Calculated properties

BEEF-vdW run on Co1 Ru2 Sc3, (110) surface slab, around 9 Å thick, {110} surface in the parent cubic setting, substitutional Ni on the outermost Co sites finished: work function = 4.1 eV
DFT-PBEsol run on Ag1 Cu1 K4 Sb2 in C2/m finished: longitudinal speed of sound in a polycrystal = 2.951 km/s, transverse speed of sound in a polycrystal = 1.596 km/s, elastic Debye temperature = 166.5 K
TPSS run on Bi2 Ca1 O6 Sn1 in R3, neutral He_{i} defect, 40-atom cell, μi = μi(pure element) (remark: doubtful: it includes the strain energy of another functional's geometry) finished: formation energy = 0.8 eV
DFT-PBEsol run on Pd1 Ru1 Si4 in R-3m, neutral V_{Ru} defect, 24-atom cell, μi = μi(pure element) finished: formation energy = 1.9 eV